Simulation summary

* HCl/Ru(0001): optB88-vdW//rev-vdW-DF2 (remark: the same calculation in rev-vdW-DF2 missed its lab check on binding energies; some starts fell apart, so it may be short-lived) adsorption free energy in the harmonic approximation at 200 °C and 10 Pa 0.60 eV, adsorption free energy in the harmonic approximation at 300 °C and 10 Pa 0.79 eV, adsorption free energy in the harmonic approximation at 400 °C and 10 Pa 0.98 eV
* beta-Si3N4 (space group P6_3/m, hexagonal), point defect Ag_i: DD-RSH-CAM (remark: a lower state may be missing; less sure for a partly filled d or f shell; this method missed its lab check) (+1/0) thermodynamic transition level above the valence band edge 5.33 eV, (+1/0) thermodynamic transition level below the conduction band edge 1.55 eV, (0/-1) thermodynamic transition level above the valence band edge 5.57 eV, (0/-1) thermodynamic transition level below the conduction band edge 1.31 eV, (-1/-3) thermodynamic transition level above the valence band edge 5.92 eV, (-1/-3) thermodynamic transition level below the conduction band edge 0.96 eV
* the reaction cyclo[C(CH2CH3)(O)CCCHCH]* → CH3CH2C(C)(O)CHCHC* on Rh(211): RPBE//rev-vdW-DF2 (remark: not checked against measurements) energy of reaction with all species adsorbed separately -0.55 eV
* amorphous Al2O3 with a surface OH density of 7.2 nm⁻², C atom (bonded to 3 H and C) of intact adsorbed MeCHO, coverage 0.90 per nm²: r2SCAN ΔSCF on r2SCAN+rVV10 geometries (remark: not checked against measurements; one small patch, and a learned potential made the glass; the surface is metastable, as it has a lower form; at best metastable, as a reacted form is lower; less sure, as electrons probably drifted into a level that the hole pulls down) core-level C 1s binding-energy shift (relative to C bonded to 3 H and C in gaseous MeCHO) 0.08 eV, final-state (screening) part of the C 1s shift (relative to C bonded to 3 H and C in gaseous MeCHO) -0.85 eV
* Al(C2H5)2Cl* → Al(C2H5)Cl* + C2H5* on Al/Ni-terminated NiAl(110): harmonic transition-state theory on optB88-vdW//rev-vdW-DF2 (remark: the same calculation in rev-vdW-DF2 missed its lab check on barriers) log10 kf(200 °C) in s⁻¹ 9.3, log10 kf(300 °C) in s⁻¹ 9.8, log10 kf(400 °C) in s⁻¹ 10.2, log10 of the backward rate constant in site⁻¹ s⁻¹ at 300 °C and unit coverages 10.4, log₁₀ of the surface reaction probability per collision from the gas phase at 300 °C 0.0
* N_O defect in melt-quenched amorphous InGaZnO4 (quench rate: 270 K/ps), at an O site originally bonded to Ga at 1.84 Å, Zn at 1.98 Å, Zn at 2.15 Å, In at 2.20 Å, Fermi level at the conduction band minimum, against ½N2 and ½O2: HISS (remark: a learned potential made the glass; not checked against measurements, and a related check on crystals missed; one site in one model) energy of formation for charge state +1 6.80 eV, energy of formation for charge state -1 3.49 eV
* OH-terminated amorphous SiO2 (4.1 OH nm⁻²), thiophene adsorbed, 1.45 nm² cell, gas at 10 Pa: transition-state theory on optB88-vdW//r2SCAN+rVV10 (remark: not checked against measurements; one patch of a glass that a learned potential made; the reference surface relaxed to a lower form; the slab has a lower form) log10 θeq of the intact molecule at 250 °C, neglecting reactions -4.5
* isolated slab with 5 metal-atom layers built from bulk P21/c Hf0.5Zr0.5O2 in the (010) orientation, Hf and Zr in alternate planes, bare: r2SCAN on r2SCAN+rVV10 geometries (remark: not checked against measurements; it may have no barrier to the lower form; only metastable) surface energy γ (mean of both faces) 1.82 J m⁻², ΔE_tot w.r.t. the bulk P21/c phase 602.6 meV per cation, abs(E_vac(top face) − E_vac(bottom face)) 0.18 eV
* W (space group Im-3m, cubic), point defect B_i: r2SCAN + defect scattering theory (remark: spin-orbit coupling would change it) specific residual resistivity (dilute limit) 6.35 μΩ cm per at.%
* the reactant complex of the gas-phase oxidative addition Mo(CO)5 + Si2H6 → Mo(SiH3)2(CO)5, singlet: r2SCAN-D4//ωB97X-D3(BJ) (remark: not checked against measurements) enthalpy at 298 K with respect to the infinitely separated reactants -79.5 kJ mol⁻¹
* gaseous Zr(MeCp)Me(OMe)⁺, singlet, cation of: methoxo(methyl)(methylcyclopentadienyl)zirconium: ωB97X-D3(BJ) shortest Zr–C bond length (central atom to ligand) 2.181 angstrom, max. central atom-ligand distance d(Zr-C) 2.488 angstrom, R_Zr–O 1.873 angstrom, C-Zr-MeCp angle 109 degrees, angle subtended at Zr by C and O 104 deg, MeCp-Zr-O angle 119 degrees
* zb-Al0.83Sc0.17N:La with La on 8.33% of cation sites, stress-free, one quasi-random Al36Sc8La4N48 cell: r2SCAN+rVV10 CN_eff(N) 3.6, mean bond length at N sites 1.937 angstrom